According to r2SCAN meta-GGA, Pd8GaGe2 (Immm) has a volume per atom of 15.0 Å³/atom. At the DFT (PBEsol) level, La3Ag2NiSn3 (P-62m) shows a volume per atom of 23.9 Å³/atom. According to MACE-MPA-0 (machine-learned potential), ZnAlNO (Pca21) has a volume per atom of 11.4 Å³/atom. At the r2SCAN meta-GGA level, Ga2B2As3Sb (P1) shows a volume per atom of 19.1 Å³/atom. According to r2SCAN meta-GGA, magnesium orthovanadate (R-3m) has a volume per atom of 11.2 Å³/atom. According to DFT-LDA, GeAsF5 (P1) has a volume per atom of 12.9 Å³/atom. At the r2SCAN meta-GGA level, K2Li2TiSe4 (C222) shows a volume per atom of 27.2 Å³/atom. At the r2SCAN+D3(BJ)-ATM level, CuHfNS (R-3m) shows a volume per atom of 13.9 Å³/atom. According to r2SCAN meta-GGA, Pt5Cu3 (R-3m) has a volume per atom of 14.1 Å³/atom. According to SCAN, CsRbI2Cl12 (R-3m) has a volume per atom of 31.1 Å³/atom. According to DFT-LDA, CaAgCu4 (I-4m2) has a volume per atom of 14.1 Å³/atom. At the r2SCAN+D3(BJ) level, Y2SiSe (R-3m) shows a volume per atom of 24.5 Å³/atom. At the DFT (PBEsol) level, Ca3La6BC2Sn3 (C2/m) shows a volume per atom of 26.7 Å³/atom. According to HSE06+D3, In3Al3S2Te4 (Cm) has a volume per atom of 31.5 Å³/atom. According to r2SCAN meta-GGA, Li4UO5 (I4/m) has a volume per atom of 9.9 Å³/atom. At the r2SCAN meta-GGA level, In3GaAs2SbP (C2) shows a volume per atom of 27.8 Å³/atom. According to DFT (PBEsol), Sc3WHf3N8 (R-3m) has a volume per atom of 11.6 Å³/atom. According to DFT (PBEsol), BaRh2Zn (R3m) has a volume per atom of 22.6 Å³/atom. According to r2SCAN meta-GGA, Sc3GaO (P63/mmc) has a volume per atom of 16.6 Å³/atom. At the DFT (PBEsol) level, La3Mn2Sb3O14 (R-3m) shows a volume per atom of 13.2 Å³/atom. According to DFT (PBEsol), Hf5C4N (I4/m) has a volume per atom of 12.1 Å³/atom. According to r2SCAN meta-GGA, MgYGe (I4/mmm) has a volume per atom of 22.2 Å³/atom. At the HSE06 hybrid DFT level, Rb2TeCl4I2 (I4/m) shows a volume per atom of 38.3 Å³/atom. At the PET-OMAD-S (machine-learned potential) level, Pt2Cu (R-3m) shows a volume per atom of 14.0 Å³/atom.